TaSn₂ (space group Fddd) by DFT (PBEsol) → bulk modulus B 115 GPa
SrLi₂Au₂Al₂ (space group R-3m), on the lattice of SrMg2Au2Al2 by DFT (PBEsol) → bulk modulus B 32 GPa